Formula & Space group & Theory & Result \\
\hline
CsClF6 & R-3m & LDA & elastic tensor component C33 32.26 GPa; elastic tensor component C44 10.69 GPa; Poisson's ratio (Voigt–Reuss–Hill average) 0.344; isotropic aggregate VP 2.950 km s⁻¹; shear sound speed (polycrystalline) 1.440 km s⁻¹; θD^el 192.6 K \\
Ga2Cu2ScY & P-3m1 & HSEsol & elastic tensor component C33 166.0 GPa; elastic tensor component C44 53.69 GPa; Poisson's ratio (Voigt–Reuss–Hill average) 0.217; isotropic aggregate VP 5.444 km s⁻¹; shear sound speed (polycrystalline) 3.273 km s⁻¹; θD^el 414.9 K \\
InSr2Ba & I4/mmm & HSE & elastic tensor component C33 19.24 GPa; elastic tensor component C44 12.71 GPa; Poisson's ratio (Voigt–Reuss–Hill average) 0.234; isotropic aggregate VP 2.790 km s⁻¹; shear sound speed (polycrystalline) 1.644 km s⁻¹; θD^el 149.4 K \\
Li2CuPS4 & I-4 & LDA & elastic tensor component C33 69.40 GPa; elastic tensor component C44 32.28 GPa; maximum zone-centre vibrational frequency of the computational cell 512.5 cm-1; Poisson's ratio (Voigt–Reuss–Hill average) 0.328; isotropic aggregate VP 5.382 km s⁻¹; shear sound speed (polycrystalline) 2.723 km s⁻¹ \\
Ge3C & P-3m1 & r²SCAN & elastic tensor component C33 255.3 GPa; elastic tensor component C44 59.85 GPa; Poisson's ratio (Voigt–Reuss–Hill average) 0.251; Vickers hardness predicted by an empirical model 8.701 GPa; isotropic aggregate VP 5.578 km s⁻¹; shear sound speed (polycrystalline) 3.218 km s⁻¹ \\
NiTi3Ta2 & R-3m & GGA-PBEsol & elastic tensor component C33 263.2 GPa; elastic tensor component C44 78.05 GPa; direction-averaged Drude plasma frequency 3.079 eV; free-carrier plasma energy in the ab plane 2.816 eV; intraband plasma frequency ωp (E ∥ c) 3.545 eV; orientationally averaged ρλ figure of merit 12.95 10⁻¹⁶ Ω m² \\
In4PSb3 & R3m & GGA-PBEsol & elastic tensor component C33 87.39 GPa; elastic tensor component C44 19.50 GPa; Poisson's ratio (Voigt–Reuss–Hill average) 0.300; Vickers hardness predicted by an empirical model 3.259 GPa; isotropic aggregate VP 3.699 km s⁻¹; shear sound speed (polycrystalline) 1.979 km s⁻¹ \\
TaWS2Se2 & P-6m2 & HSE06+D3(BJ) & elastic tensor component C33 92.93 GPa; elastic tensor component C44 22.37 GPa; Poisson's ratio (Voigt–Reuss–Hill average) 0.233 \\
ZnCdMg2O4 & P-4m2 & GGA-PBEsol & elastic tensor component C33 139.1 GPa; elastic tensor component C44 52.08 GPa; Poisson's ratio (Voigt–Reuss–Hill average) 0.372; isotropic aggregate VP 5.986 km s⁻¹; shear sound speed (polycrystalline) 2.698 km s⁻¹; θD^el 386.8 K \\
Ga3NiRh2Zr3 & P-62m & GGA-PBEsol & elastic tensor component C33 202.5 GPa; elastic tensor component C44 89.57 GPa; Poisson's ratio (Voigt–Reuss–Hill average) 0.314; isotropic aggregate VP 5.473 km s⁻¹; shear sound speed (polycrystalline) 2.849 km s⁻¹; θD^el 375.8 K \\
HgCs2GeSe4 & I-4 & GGA-PBEsol & elastic tensor component C33 22.19 GPa; elastic tensor component C44 6.98 GPa; maximum zone-centre vibrational frequency of the computational cell 260.8 cm-1; Poisson's ratio (Voigt–Reuss–Hill average) 0.365; isotropic aggregate VP 2.409 km s⁻¹; shear sound speed (polycrystalline) 1.111 km s⁻¹ \\
W4TiTa3 & P4/mmm & GGA-PBEsol & elastic tensor component C33 340.2 GPa; elastic tensor component C44 60.65 GPa; Poisson's ratio (Voigt–Reuss–Hill average) 0.371; isotropic aggregate VP 4.466 km s⁻¹; shear sound speed (polycrystalline) 2.019 km s⁻¹; θD^el 267.4 K \\
Co3Ta8C & P422 & GGA-PBEsol & elastic tensor component C33 403.9 GPa; elastic tensor component C44 111.2 GPa; Poisson's ratio (Voigt–Reuss–Hill average) 0.314; isotropic aggregate VP 5.001 km s⁻¹; shear sound speed (polycrystalline) 2.603 km s⁻¹; θD^el 355.6 K \\
Ni2PdIrSi2 & P4mm & GGA-PBEsol & elastic tensor component C33 398.2 GPa; elastic tensor component C44 87.48 GPa; Poisson's ratio (Voigt–Reuss–Hill average) 0.355; isotropic aggregate VP 5.656 km s⁻¹; shear sound speed (polycrystalline) 2.684 km s⁻¹; θD^el 390.2 K \\
AlLuLi2O4 & I-42m & GGA-PBEsol & elastic tensor component C33 77.49 GPa; elastic tensor component C44 55.25 GPa; Poisson's ratio (Voigt–Reuss–Hill average) 0.349; isotropic aggregate VP 5.107 km s⁻¹; shear sound speed (polycrystalline) 2.458 km s⁻¹; θD^el 381.6 K \\
GaIn3Au4O8 & P-3m1 & GGA-PBEsol & elastic tensor component C33 368.4 GPa; elastic tensor component C44 19.17 GPa; Poisson's ratio (Voigt–Reuss–Hill average) 0.381; isotropic aggregate VP 4.379 km s⁻¹; shear sound speed (polycrystalline) 1.920 km s⁻¹; θD^el 268.2 K \\
AlGaLa & P63/mmc & HSE & elastic tensor component C33 101.2 GPa; elastic tensor component C44 57.53 GPa; Poisson's ratio (Voigt–Reuss–Hill average) 0.174; isotropic aggregate VP 5.222 km s⁻¹; shear sound speed (polycrystalline) 3.281 km s⁻¹; θD^el 369.5 K \\
GeTiO3 & R-3 & GGA-PBEsol & elastic tensor component C33 17.06 GPa; elastic tensor component C44 2.11 GPa; Poisson's ratio (Voigt–Reuss–Hill average) 0.270 \\
Cu3Ni2Al & P6/mmm & GGA-PBEsol & elastic tensor component C33 307.6 GPa; elastic tensor component C44 51.07 GPa; Poisson's ratio (Voigt–Reuss–Hill average) 0.330; isotropic aggregate VP 5.701 km s⁻¹; shear sound speed (polycrystalline) 2.874 km s⁻¹; θD^el 414.6 K \\
magnesium molybdate & I41/a & GGA-PBEsol & elastic tensor component C33 126.6 GPa; elastic tensor component C44 13.16 GPa; Poisson's ratio (Voigt–Reuss–Hill average) 0.433; isotropic aggregate VP 5.074 km s⁻¹; shear sound speed (polycrystalline) 1.744 km s⁻¹; θD^el 266.9 K \\
Sn3Si2 & I41/amd & GGA-PBEsol & elastic tensor component C33 85.27 GPa; elastic tensor component C44 36.28 GPa; Poisson's ratio (Voigt–Reuss–Hill average) 0.284; Vickers hardness predicted by an empirical model 4.234 GPa; isotropic aggregate VP 4.375 km s⁻¹; shear sound speed (polycrystalline) 2.405 km s⁻¹ \\
LaBaO & P4/nmm & HSE & elastic tensor component C33 34.80 GPa; elastic tensor component C44 3.71 GPa; Poisson's ratio (Voigt–Reuss–Hill average) 0.293; isotropic aggregate VP 2.980 km s⁻¹; shear sound speed (polycrystalline) 1.614 km s⁻¹; θD^el 156.4 K \\
layered hexagonal MoMgN2 & - & GGA-PBEsol & elastic tensor component C33 535.9 GPa; elastic tensor component C44 179.7 GPa; Poisson's ratio (Voigt–Reuss–Hill average) 0.199; isotropic aggregate VP 9.053 km s⁻¹; shear sound speed (polycrystalline) 5.550 km s⁻¹; θD^el 859.5 K \\
AgW4 & I4/mmm & GGA-PBEsol & elastic tensor component C33 290.3 GPa; elastic tensor component C44 112.8 GPa; direction-averaged Drude plasma frequency 3.951 eV; free-carrier plasma energy in the ab plane 3.786 eV; intraband plasma frequency ωp (E ∥ c) 4.262 eV; orientationally averaged ρλ figure of merit 11.45 10⁻¹⁶ Ω m² \\